DFT results

Task: estimate the r2SCAN+rVV10 result for the etch step (*O)SiF3 + HF(g) + NH3(g) → *OH + NH3(g) + SiF4(g) (HF breaking the last Si-O back bond, with NH3 as the proton's relay; once the site has reacted with 2 HF) on SiO₂ (amorphous, free surface OH: 1.4 nm⁻²) (Si site with initial Si-F bond lengths of 1.56, 1.57 and 1.58 Å and Si-O of 1.59 Å, cleavage of the 1.59 Å bond, 1.45 nm² surface cell) (remark: one patch of a glass that a learned potential made; one site of one small amorphous model; the surface is metastable, as it has a lower form).
Answer: ΔE_ZPE (coadsorption of both molecules, before reaction) 0.17 eV and ZPE correction to the reaction energy (separated reactants → separated products) 0.06 eV